Calculated properties

non-crystalline Al2O3 on the (-201) plane of beta-phase Ga2O3, O atom (bonded to 3 Al at 1.78 to 1.84 Å; 4.6 Å from the defect's centre; 3.6 Å into the amorphous Al2O3 from the other interface) at an O vacancy (charge +2; 5.4 Å into the amorphous Al2O3 from the interface) in a stack by HSE06 ΔSCF (remark: atoms' shifts narrowly missed their lab check; one small model of the interface; the glass has partly ordered; includes a wider rearrangement of the stack; atoms move off their sites; includes this model's interface dipole) -> ΔE_B(O 1s) relative to the mean line in defect-free β-Ga2O3 1.28 eV
2H-MoTe2 (P63/mmc), Ge on Mo's site by DD-RSH-CAM (remark: not converged with the cell's size) -> zero-phonon line (ZPL) for hole capture at q = -1 0.60 eV, relaxation energy for hole capture in charge state -1 0.09 eV, emission maximum assuming radiative hole capture by a center of charge -1 0.51 eV, full width at half maximum of the emission band at room temperature for hole capture at charge -1 0.16 eV
Pd-Al compound Pd2Al3 (P-3m1), free-standing [10-10] nanowire (d = 0.64 nm), 15 atoms per unit cell, composition Al9Pd6, T = 300 K, transport along the wire axis by PBEsol on rescaled r2SCAN geometries (remark: not checked against measurements; partly reconstructed from the ideal cut) -> ballistic-limit conductance (chemical potential shift Δμ = -0.2 eV) 3.76 G₀, ballistic-limit conductance (chemical potential shift Δμ = -0.1 eV) 4.00 G₀, ballistic-limit conductance (chemical potential shift Δμ = +0.1 eV) 3.55 G₀, ballistic-limit conductance (chemical potential shift Δμ = +0.2 eV) 1.67 G₀
interstitial O near SiO2 on the (0001) and (000-1) faces of 4H-SiC, 3.1 Å into the amorphous SiO2 from interface 1, the Si face, (0001), of 4H-SiC against SiO2, bonded to 1 O + 1 Si at charge 0, bonded to 2 Si at charge -2 by HISS (remark: one site in one model; the same calculation in HSE06 missed its lab check) -> position of the 0/-2 charge transition level relative to the valence-band maximum of 4H-SiC 1.79 eV
oxygen vacancy with incorporated sulfur near the interface between amorphous La2O3 and the amorphous SiO2 beneath it, 0.5 Å deep in a-La2O3, measured from interface 1 by DFT (r2SCAN) (remark: one site in one model; not checked against measurements) -> S binding energy at fixed charge state q = +1 (free-atom reference, positive = bound) 4.14 eV, S binding energy at fixed charge state q = 0 (free-atom reference, positive = bound) 5.40 eV, binding energy of S relative to a free S atom (positive if bound), Fermi level at midgap of amorphous La2O3 5.40 eV
Cu (Fm-3m), substitutional bismuth atom (BiCu) by RPBE on r2SCAN geometries (remark: not checked against measurements) -> solution energy of Bi relative to bulk Bi 1.72 eV
bare (0001)-oriented rhenium surface, ordered monolayer of the amine C12H27N (R-NH2 → RNH2*, R = dodecyl), packing density 4.36 molecules/nm², 2 per supercell by BEEF-vdW on rev-vdW-DF2 geometries (remark: this kind of calculation missed its lab check; such changes were mostly too negative) -> work-function modification Δϕ due to the coating -2.81 eV
vacant O site with 2 N occupying 2 adjacent O sites, near the amorphous Al2O3/amorphous InGaZnO4 interface, 2.4 Å deep in a-InGaZnO4, measured from interface 1 by hybrid DFT (HSE06) (remark: one site in one model; involves a charge at which two N have bonded as N2 or its anion; the defect moves or rebonds away from this site; includes a wider rearrangement of the stack; an unsure charge correction; this method missed its lab check) -> +6/+5 trap level above the valence band edge of amorphous InGaZnO4 1.25 eV
clean (100) facet of the cubic polymorph of TaN (distorted structure), Si atom (in I2Si; bonded to 2 I, and to Ta of the surface) of reacted SiI4 (split into I2Si (on Ta) and 2 × I (on Ta)), surface concentration Γ = 0.65 nm⁻² by RPBE ΔSCF on r2SCAN+rVV10 geometries (remark: not checked against measurements; the thin slab distorts; the surface is metastable, as it has a lower form; the slab is probably too thin, so it may be 0.4 eV off; other products may be lower) -> XPS chemical shift of Si 2p3/2 vs. Si bonded to 4 I in SiI4(g) (adsorbate-free surface work function added) -5.64 eV
gaseous RuCl2I2 by PBE0-D3(BJ)//ωB97X-D3(BJ) (remark: a ground state's spin is unsure) -> S–T gap (E_triplet − E_singlet) 5.8 kJ/mol, energy of the quintet relative to the singlet 12.2 kJ/mol
solid Cd(C8H18O4)(hfac)2 (C8H18O4 has SMILES COCCOCCOCCOC), molecular crystal, P n a 2₁, 4 formula units in the unit cell by PBE0-D4//rev-vdW-DF2 (remark: the same calculation in rev-vdW-DF2 missed its lab check on differences between like compounds) -> static sublimation energy without vibrational contributions 112.9 kJ/mol, enthalpy change on sublimation at 298 K 107.3 kJ/mol, static sublimation energy (D4 dispersion term only) 115.7 kJ/mol
substitutional N on the O site near the interface of Al2O3 on GaN(0001), 1.8 Å inside the a-Al2O3 layer, measured from interface 2 with the N-face (000-1) of GaN, site bonded to 3 Al atoms by hybrid DFT (HSE06) (remark: one site in one model) -> net spin magnetic moment in charge state +2 1 Bohr magnetons, length of the shortest bond formed by the N atom, with O, charge state +2 1.361 Å, IAO charge of the N atom, charge state +2 -0.32 e, largest local magnetic moment by Hirshfeld analysis, on N, charge state +2 0.63 Bohr magnetons
MoCl5 on amorphous Al2O3 bearing 7.2 nm⁻² F, molecular adsorbate, areal density 0.90 nm⁻² by r2SCAN+rVV10 (remark: not checked against measurements; one small patch, and a learned potential made the glass; the surface is metastable, as it has a lower form; at best metastable, as a reacted form is lower in r2SCAN+rVV10) -> binding energy to the surface (negative if bound) -1.47 eV
HfSiO4 (I41/amd), P on Si's site next to Si on Hf's site, in its lowest form at each charge by hybrid DFT (HSE06) (remark: not checked against measurements) -> relaxation volume ΔV_rel of the 0 charge state -1.2 Å³
NiAl (Pm-3m), randomly placed Hf atoms on Al sites, 2.8 per 100 lattice sites, or 6% of the Al sites by DFT (PBEsol) -> shortest Hf–Hf distance 2.99 Å, smallest separation between any hafnium atom and its nearest aluminum neighbour 2.83 Å, smallest separation between any hafnium atom and its nearest nickel neighbour 2.52 Å, shortest Al–Al distance 2.76 Å, smallest separation between any aluminum atom and its nearest nickel neighbour 2.43 Å, shortest Ni–Ni distance 2.73 Å
reaction Sc(Me-amd)3* → Sc(CH3NC(CH3)NCH2)(Me-amd)2* + H* on Al/Sc-terminated Al3Sc(111) precovered with 2.0 Me-amd per nm², 2.03 nm² cell, Me-amd: N,N'-dimethylacetamidinate by RPBE//rev-vdW-DF2 (remark: the layer rearranges into a higher form than its reference, and a lower one may exist; it binds differently on the clean surface) -> ΔE_a,app (covered − clean), with gas-phase reference states 2.33 eV
aqueous [Ce(C2H5NO2)2(OH)2(H2O)4]²⁺, dodecahedral, singlet, ligand bound by 2 carboxyl O, protonated at amine N ×2; ligand, in any protonation state: glycinate by B3LYP-D4/C-PCM with no outer waters -> distance from the most positive H to its bonded O atom 0.971 Å, zero-point energy 756.3 kJ/mol, CN(Ce) 8
a-InGaZnO (In:Ga:Zn = 5:1:6), Zn atom (neighbours O at 1.84, 1.88 and 1.89 Å; nearest metal Zn at 2.94 Å; 2.34 Å from the defect) at an O vacancy (charge +2; the missing O was bonded to 1 In and 3 Zn; nearest metals Zn at 2.2 Å, In at 2.3 Å, Zn at 2.3 Å, Zn at 2.9 Å and Zn at 3.7 Å) by DFT (r2SCAN) (remark: such values missed their lab check; a learned potential made the glass; includes a lasting rearrangement of the glass) -> zinc-67 quadrupolar coupling C_Q 56.9 MHz, η (EFG) 0.06
hafnium zirconium oxide HfZrO4 (Cmmm), hafnium-site rhodium (RhHf) by hybrid DFT (HSE06) (remark: less sure for a partly filled d or f shell; the host's gap may be too narrow) -> trap level E_t − E_v (+/0) 0.99 eV, donor ionization energy (+/0) 4.37 eV, acceptor ionization energy (0/-) 1.71 eV, trap depth E_c − E_t (0/-) 3.65 eV, trap level E_t − E_v (-/2-) 3.88 eV, trap depth E_c − E_t (-/2-) 1.48 eV
gaseous TiCl4(NH3), name: amminetetrachlorotitanium by G0W0@ωB97X-D3(BJ)//ωB97X-D3(BJ) (remark: not checked against measurements) -> ionization energy of occupied level 7, counted from the highest, degenerate levels grouped 13.0 eV, ionization energy of occupied level 8, counted from the highest, degenerate levels grouped 13.3 eV, ionization energy of occupied level 9, counted from the highest, degenerate levels grouped 14.5 eV, ionization energy of occupied level 10, counted from the highest, degenerate levels grouped 18.5 eV, ionization energy of occupied level 11, counted from the highest, degenerate levels grouped 24.5 eV, ionization energy of occupied level 12, counted from the highest, degenerate levels grouped 25.0 eV
gallium nitride GaN (P6_3mc), F interstitial at a threading edge dislocation, Burgers vector 1/3⟨11-20⟩, line along [0001], glide plane (1-100), core structure: 8 ring, one defect per 10.4 Å of line by HSE06 on r2SCAN geometries (remark: the same calculation in r2SCAN missed its lab check in Si; the clean core has a lower form, which was corrected for; the core shifts or is rebuilt, so it depends on the defects' spacing) -> dislocation binding energy for a Fermi level 0.65 eV above the valence band maximum, positive if attractive 3.87 eV, dislocation binding energy for a Fermi level 2.84 eV above the valence band maximum, positive if attractive 3.92 eV
α-Ga2O3 (R-3c) containing 2.6×10²¹ cm⁻³ substitutional Hf on Ga sites (6.25% site fraction), neutral dopants arranged periodically, fixed undoped r2SCAN cell, without spin-orbit interaction by TASK on r2SCAN geometries (remark: the same calculation in HSE06 missed its lab check) -> m*_opt ∥ c (undoped host, rigid bands, same n) 0.567 mₑ, rigid-band optical mass m*_opt perpendicular to c of the undoped crystal at matched electron density 0.526 mₑ
antiparallel bilayer of CdI2-type ZnBr2 on HfSe2 with AbC AcB stacking, anion positions in capital letters, lowest plane first, strained to remove the lattice mismatch by rev-vdW-DF2 (remark: not checked against measurements) -> valence-band maximum (VBM) vs. vacuum above the slab -5.566 eV, E_CBM w.r.t. the vacuum above the top surface -5.050 eV
C2SiTi3 (P6_3/mmc), bound O–vacancy pair, with the vacancy on the C site,, O coordination: 6 Ti, incl. E_f(V_C) vs. elemental C, O source: H2O, H2 released by RPBE on rescaled r2SCAN geometries (remark: not checked against measurements) -> solution energy E_sol excluding zero-point energy -0.57 eV, energy of solution corrected for zero-point vibrations using r2SCAN frequencies -0.78 eV
(101) surface of α-cristobalite SiO2 with 4.9 Q³ silanols/nm², band of the rock of CH3 bonded to C (mixed with the N-C stretch of CH2 bonded to C and N; C-C stretch of CH3 bonded to C; the 2nd highest in wavenumber of 3 such; one mode per cell) at the reacting site after the step O-H* + Hf(NEtMe)4 → O-Hf(NEtMe)3* + HNEtMe, cell area 1.6 nm² by rev-vdW-DF2 (remark: such values missed their lab check in r2SCAN+rVV10; the product may have lower forms) -> harmonic normal-mode frequency 873 cm⁻¹
interfacial As-vacancy–2F complex at the Al2O3/GaAs(001) interface with Ga termination, distance into GaAs from interface 1: 1.7 Å (upper cation-terminated (001) face of GaAs, Al2O3 overlayer) by hybrid DFT (HSE06) (remark: one site in one model; shallow levels aren't counted) -> stable charge state q at E_F = E_V (GaAs) 1 e, charge state with the lowest formation energy for E_F at the CBM of GaAs -1 e
an extra Be atom in amorphous Ti47N33O20, relaxed from the largest voids, mean over sites by PBEsol on r2SCAN geometries (remark: not checked against measurements; a learned potential made the glass; the glass settled further at some sites) -> solution energy relative to bulk Be -0.36 eV
ZnO(0001) (wurtzite, hydroxylated, 5.6 bridging OH/nm²), Si atom (in Cl5Si2; bonded to 3 Cl and Si) of reacted Si2Cl6 (split into Cl5Si2 (on O) and Cl (on Zn)), surface concentration Γ = 0.92 nm⁻² by HSE06 ΔSCF on r2SCAN+rVV10 geometries (remark: not checked against measurements; the slab has an unscreened polarization field; other products may be lower) -> Si 2p3/2 BE shift (reference: Si attached to Si and 3 Cl in Si2Cl6 vapor) -2.66 eV
bare monoclinic HfO2(-111), ordered monolayer of the sulfonic acid C4H10O3S (R-SO3H → RSO3* + H*, R = butyl, H* on a surface anion), 2.29 molecules per nm², 1 per cell by optB88-vdW on rev-vdW-DF2 geometries (remark: this kind of calculation missed its lab check; such changes were mostly too negative) -> WF shift vs. uncoated substrate (flat-band vacuum-level step) -1.64 eV
AlN(0001) surface with three F atoms per four surface Al atoms, surface F atom (bonded to Al; 0.1 Å below the adsorbate-free surface's top heavy atom; one of 7 alike) beside intact adsorbed SiH2Cl2, surface concentration Γ = 1.00 nm⁻² by HSE06 ΔSCF on r2SCAN+rVV10 geometries (remark: its lab check passed, but had no case like this; the slab has an unscreened polarization field; the slab's own field lowers the top's lines by roughly 0.55 eV against the substrate's; at best metastable, as a reacted form is lower; a bond of the surface opens) -> E_B(F 1s) (adsorbate-free surface E_vac = 0, calibrated to one experimental line) 690.00 eV
cubic GaP, phosphorus monovacancy (VP), spin magnetic moments of 1 and 0 μB in charge states -2 and -3, respectively by DFT (r2SCAN) (remark: one charge is never the lowest (negative U); the same atoms are lower as another defect; the carrier changes its orbital on the way; such barriers missed their lab check, and real ones can be far lower) -> classical electron capture barrier at charge -2 from the configuration coordinate diagram 0.05 eV, ΔE_b for e⁻ capture (Marcus), initial charge state -2 0.05 eV, non-radiative hole-capture barrier by Marcus theory, starting from charge state -3 1.15 eV
Ru (P6_3/mmc), substitutional potassium atom (KRu) by DFT (r2SCAN) -> Bader charge on K 0.49 e, K site moment, m(K) 0 Bohr magnetons, V_rel 8.9 Å³, minimum K-Ru distance 2.75 Å